Cs2SrCuCl6 (I4/mmm) | HSE06 | max. abs. magnetic moment per Cu atom (within atomic spheres): 0.70 Bohr magnetons
Tc$_{2}$SbO$_{6}$ (C2/c) | HSE06 | max. abs. magnetic moment per Tc atom (within atomic spheres): 1.14 Bohr magnetons